First-principles data

[transition-state theory on optB88-vdW//r2SCAN+rVV10] clean tungsten (110) surface, dimethylbis(methylcyclopentadienyl)hafnium adsorbed on a full inhibitor layer of bis(dimethylamino)dimethylsilane (bound by SiMe2(NMe2)2 → SiC4H12N* + C2H6N*; 1.3 per nm²), less one molecule per cell,, 1.48 nm² cell (remark: not checked against measurements; the inhibitors move aside, over an unknown barrier; with estimated vibrations): Arrhenius activation energy of molecular desorption (250 °C) = 1.66 eV, log10 of the rate constant of molecular desorption in s⁻¹ (150 °C) = 0.4, log10 of the rate constant of molecular desorption in s⁻¹ (250 °C) = 4.2, log10 of the rate constant of molecular desorption in s⁻¹ (350 °C) = 6.7
[optB88-vdW//r2SCAN+rVV10] bare c-TaN(100) (distorted), reaction Hf(NMe2)4 → C8H23HfN4* + H* (by C-H scission, on the surface's metal atoms; Hf(NMe2)4 = tetrakis(dimethylamido)hafnium) at a full inhibitor layer of bis(dimethylamino)dimethylsilane (bound by SiMe2(NMe2)2 → SiC4H12N* + C2H6N*; 1.3 per nm²), less one molecule per cell,, 1.54 nm² cell (remark: not checked against measurements; its electronic state is in doubt; the ideal slab's distortion is peculiar to this cell): transition-state energy (relative to the separated reactants) = -3.08 eV, activation barrier (from the adsorbed state) = 0.29 eV, shift of the transition-state energy by the inhibitor (inhibited less uninhibited surface, each at its best site) = -0.12 eV, reaction energy (from the separated reactants to the adsorbed products) = -3.82 eV
[HSE06-D3(BJ)//r2SCAN+rVV10] wurtzite-phase ZnO(0001) hydroxylated to a coverage of 5.6 bridge-bonded OH per nm², reaction MoO2Cl2 → MoO2Cl* + Cl* at a full inhibitor layer of (dimethylamino)trimethylsilane (bound by SiMe3(NMe2) + H* → SiC3H9* + C2H7N; 2.8 per nm²), less one molecule per cell,, 1.44 nm² cell (remark: not checked against measurements; the polar slab has an unscreened field): transition-state energy (relative to the separated reactants) = -2.12 eV, activation barrier (from the adsorbed state) = 0.44 eV, shift of the transition-state energy by the inhibitor (inhibited less uninhibited surface, each at its best site) = 1.54 eV, reaction energy (from the separated reactants to the adsorbed products) = -2.94 eV
[transition-state theory on r2SCAN+rVV10] OH-terminated amorphous SiO₂ (4.1 OH nm⁻²), reaction C8H18O3P* + H2O → OctPO3H2 + OH* at a full inhibitor layer of octylphosphonic acid (bound by OctPO3H2 + OH* → PC8H18O3* + H2O; 4.1 per nm²), 1.45 nm² cell, gas at 10 Pa (remark: this method missed its lab check on layers' densities and losses; a higher saddle may lie on the way; no saddle was found; one patch of a glass that a learned potential made; the reference surface relaxed to a lower form; the slab has a lower form): log10 of the reaction probability per collision (250 °C) = -5.6
[optB88-vdW//r2SCAN+rVV10] amorphous Si3N4 with 4.3 NH2 and 4.3 NH per nm², reaction N-H* + HfCl4 → N-HfCl3* + HCl at a full inhibitor layer of (3-aminopropyl)triethoxysilane (bound by APTES → SiC9H22NO3* + H*; 1.7 per nm²), less one molecule per cell,, 1.16 nm² cell (remark: not checked against measurements; its edge-sharing tetrahedra may be unusually reactive; one patch of a glass that a learned potential made; the slab has a lower form): reaction energy (from the separated reactants to the adsorbed products) = -1.75 eV
[r2SCAN+rVV10] hydroxylated monoclinic HfO₂(1̄11) slab with a terminal OH density of 2.3 nm⁻² and a bridging OH density of 2.3 nm⁻², MoOCl4 adsorbed, 1.31 nm² cell (remark: includes a surface proton's move; the adsorbed molecule has a nearly broken bond): change in the cell's dipole moment on adsorption (positive if its positive end points outward) = -0.40 e Å, zero-point correction to the adsorption energy = 0.03 eV
[r2SCAN+rVV10] clean copper (111) surface, (1-ethyl-1,4-cyclohexadiene)(ethylbenzene)ruthenium adsorbed on a full inhibitor layer of pyridine (bound by pyridine → C5H4N* + ½ H2; 4.7 per nm²), 1.48 nm² cell (remark: not checked against measurements): molecular adsorption energy (negative if bound) = -0.71 eV
[rev-vdW-DF2//r2SCAN+rVV10] bare CoSi2(111), ending in a Si-Co-Si trilayer, tetrakis(dimethylamido)hafnium adsorbed on a full inhibitor layer of aniline (bound by aniline → C6H6N* + H*; 3.6 per nm²), 1.10 nm² cell (remark: not checked against measurements): molecular adsorption energy (negative if bound) = -0.65 eV
[transition-state theory on optB88-vdW//r2SCAN+rVV10] (2×2) oxygen-covered Ru(0001) surface (¼ ML in threefold hcp sites), HfCl4 adsorbed on a full inhibitor layer of butanethiol (bound by BuSH → C4H9S* + ½ H2; 5.7 per nm²), 1.76 nm² cell (remark: not checked against measurements; with estimated vibrations): log10 of the rate constant of molecular desorption in s⁻¹ (150 °C) = 12.5
[rev-vdW-DF2//r2SCAN+rVV10] TiN(111) + 1 ML O (next-layer N sites) + 1/3 ML H (on O), reaction O-H* + Ru(C6H6)(chd) → O-Ru(C6H6)(chd·H)* (Ru(C6H6)(chd) = (benzene)(1,3-cyclohexadiene)ruthenium), 0.93 nm² cell (remark: r2SCAN+rVV10 missed its lab check on barriers; a lower path may exist; the saddle may be that of another motion): activation barrier (from the adsorbed state) = 1.53 eV, transition-state energy (relative to the separated reactants) = 0.71 eV
[transition-state theory on HSE06-D3(BJ)//r2SCAN+rVV10] 2×1 reconstruction of Si(100) with one NH₂ and one H coadsorbed on each dimer and NH₂ at the same end of every dimer in a row, MoCl5 adsorbed on a full inhibitor layer of butanethiol (bound by BuSH + NH2* → C4H9S* + NH3; 3.4 per nm²), 1.18 nm² cell (remark: not checked against measurements; its electronic state is in doubt; with estimated vibrations): Arrhenius activation energy of molecular desorption (400 °C) = 0.49 eV, log10 of the rate constant of molecular desorption in s⁻¹ (250 °C) = 11.8, log10 of the rate constant of molecular desorption in s⁻¹ (400 °C) = 12.9
[r2SCAN+rVV10] bare Mo(110), reaction MoF6 → MoF4* + F* + F* at a full inhibitor layer of acetic acid (bound by AcOH → C2H3O* + O* + ½ H2; 3.9 per nm²), less one molecule per cell,, 1.54 nm² cell (remark: not checked against measurements; other bonds change too): reaction energy (from the separated reactants to the adsorbed products) = -2.73 eV
[transition-state theory on r2SCAN+rVV10] OH-terminated amorphous Ta₂O₅ (4.7 OH nm⁻²), reaction O-H* + MoCl5 → O-MoCl4* + HCl at a full inhibitor layer of trimethoxy(propyl)silane (bound by Si(nPr)(OMe)3 + H* → SiC5H13O2* + CH4O; 1.6 per nm²), 1.27 nm² cell, gas at 10 Pa (remark: not checked against measurements; one patch of a glass that a learned potential made; the slab has a lower form; with estimated vibrations): Arrhenius activation energy of the reaction from the adsorbed state (400 °C) = 1.26 eV, log10 of the prefactor of the reaction from the adsorbed state in s⁻¹ (400 °C) = 13.2, log10 of the rate constant of the reaction from the adsorbed state in s⁻¹ (400 °C) = 3.8, log10 of the reaction probability per collision (400 °C) = -5.2
[transition-state theory on r2SCAN+rVV10] OH-terminated amorphous Al₂O₃ (7.2 OH nm⁻²), reaction [C6H5FN]* + MoCl5 → Cl* + [C6H5FN]MoCl4 at a full inhibitor layer of FC6H4NH2 (bound by FC6H4NH2 + OH* → C6H5NF* + H2O; 3.6 per nm²), 1.11 nm² cell, gas at 10 Pa (remark: not checked against measurements; from a constrained structure, not a true saddle; in the adsorbed product the ligand only bridges to the surface; one patch of a glass that a learned potential made; the adsorbed precursor is ionized, so this holds only at about one per cell; the constraint may raise the top; the slab has a lower form; with estimated vibrations): log10 of the net rate per site in s⁻¹, ignoring competing reactions (250 °C) = -7.8, log10 of the net rate per site in s⁻¹, ignoring competing reactions (400 °C) = -6.6, log10 of the net rate per site in s⁻¹, ignoring competing reactions (550 °C) = -5.8
[HSE06-D3(BJ)//r2SCAN+rVV10] Cu2O(100) with 5.6 bridging OH per nm² (a model of copper's native oxide), carrying the product of Ru(cymene)(chd) → C16H21Ru* + H* (by C-H scission, and then H2O leaves to the gas, taking the surface's OH with it), reaction Ru(cymene)(C6H7)* + H2 → Ru(C6H7)(H2)* + cymene (with the co-reactant's H-H bond parted), 1.43 nm² cell (remark: not checked against measurements; the precursor's own reaction is doubtful): reaction energy (from the separated reactants to the separated products) = 1.85 eV
[transition-state theory on r2SCAN+rVV10] clean tantalum (110) surface, reaction MoF6 → MoF4* + F* + F* (in which further bonds part too), 1.23 nm² cell, gas at 10 Pa (remark: this method missed its lab check on sticking probabilities; a higher saddle may lie on the way; a lower path may exist; from a constrained structure, not a true saddle; its electronic state is in doubt; other bonds change too; the adsorbed molecule has a nearly broken bond; the path was followed in a higher electronic state; with estimated vibrations): log10 of the net rate per site in s⁻¹, ignoring competing reactions (150 °C) = 4.2, log10 of the net rate per site in s⁻¹, ignoring competing reactions (250 °C) = 4.2, log10 of the net rate per site in s⁻¹, ignoring competing reactions (350 °C) = 4.2, log10 of the net rate per site in s⁻¹, ignoring competing reactions (450 °C) = 4.1
[transition-state theory on r2SCAN+rVV10] bare Co(0001), reaction CoCp2 → C10H9Co* + H* (by C-H scission; CoCp2 = bis(cyclopentadienyl)cobalt) at a full inhibitor layer of aniline (bound by aniline → C6H6N* + ½ H2; 2.0 per nm²), less one molecule per cell,, 1.47 nm² cell, gas at 10 Pa (remark: not checked against measurements; an unconfirmed saddle; its electronic state is in doubt; with estimated vibrations): log10 of the reverse rate constant in s⁻¹ (250 °C) = 2.1
[transition-state theory on optB88-vdW//r2SCAN+rVV10] wurtzite CoO(0001) with 5.7 bridging OH per nm² (a model of cobalt's native oxide), reaction O-H* + Hf(NMe2)4 → O-Hf(NMe2)3* + HNMe2 (Hf(NMe2)4 = tetrakis(dimethylamido)hafnium) at a full inhibitor layer of 3-hexyne (bound by hexyne + H* → C6H11*; 2.8 per nm²), less one molecule per cell,, 1.40 nm² cell, gas at 10 Pa (remark: not checked against measurements; from a constrained structure, not a true saddle; the separated products may be too high; the top may be a constrained point on the way into the layer; this method nearly closes the oxide's gap; with estimated vibrations): log10 of the net rate per site in s⁻¹, ignoring competing reactions (150 °C) = 0.5, log10 of the net rate per site in s⁻¹, ignoring competing reactions (250 °C) = -0.2, log10 of the net rate per site in s⁻¹, ignoring competing reactions (350 °C) = -0.6
[transition-state theory on r2SCAN+rVV10] amorphous WO₃ with an OH density of 4.1 nm⁻², as a model of native W oxide, reaction [C4H9O3P]H* + HfCl4 → [C4H9O3P]HfCl3* + HCl at a full inhibitor layer of butylphosphonic acid (bound by BuPO3H2 + OH* → PC4H10O3* + H2O; 1.4 per nm²), 1.46 nm² cell, gas at 10 Pa (remark: not checked against measurements; an unconfirmed saddle; one patch of a glass that a learned potential made; with estimated vibrations): Arrhenius activation energy of the reaction from the adsorbed state (250 °C) = 0.42 eV, log10 of the prefactor of the reaction from the adsorbed state in s⁻¹ (250 °C) = 13.0, log10 of the rate constant of the reaction from the adsorbed state in s⁻¹ (250 °C) = 8.9, log10 of the reaction probability per collision (250 °C) = 0.0
[r2SCAN+rVV10] bare WC(0001), ending in W, reaction MoF6 → MoF4* + F* + F* (in which further bonds part too), 0.88 nm² cell (remark: not checked against measurements; other bonds change too): reaction energy (from the separated reactants to the adsorbed products, with the surface annealed) = -5.58 eV
[transition-state theory on r2SCAN+rVV10] Si₀.₅Ge₀.₅(100) surface in which each Si–Ge dimer has OH on Si and H on Ge, with the OH alternating between the two sides of the row, tetrakis(dimethylamido)hafnium adsorbed, 1.22 nm² cell (remark: not checked against measurements; one random arrangement of the alloy): log10 of the rate constant of molecular desorption in s⁻¹ (150 °C) = 11.7
[r2SCAN+rVV10] disordered RuO₂ layer on Ru(0001), with 3.8 OH per nm² (a model of ruthenium's native oxide), reaction C5H7O2* + H* → Hacac at a full inhibitor layer of acetylacetone (enol) (bound by Hacac + OH* → C5H7O2* + H2O; 2.5 per nm²), 1.57 nm² cell (remark: a structure isn't fully relaxed; its electronic state is in doubt; one patch of a glass that a learned potential made; other bonds change too): Bader charge of the reacting H atom at the transition state = 0.65 e
[transition-state theory on rev-vdW-DF2//r2SCAN+rVV10 (no better than guessing on published processes)] Ru(0001) (bare) against a-Si₃N₄ terminated by NH₂ at 4.3 per nm² and NH at 4.3 per nm², initial uptake of tris(acetylacetonato)ruthenium with no inhibitor, precursor at 10 Pa (remark: this method missed its lab check on sticking probabilities; first steps on ideal surfaces, not a film's selectivity; one patch of a glass that a learned potential made; the slab has a lower form; this approach missed its lab check on selectivity; uptake on Ru(0001) may be too high): log10 of the uptake rate on Ru(0001) over that on Si3N4 (150 °C) = 16.0, log10 of the uptake rate on Ru(0001) over that on Si3N4 (250 °C) = 14.4, log10 of the uptake rate on Ru(0001) over that on Si3N4 (350 °C) = 13.3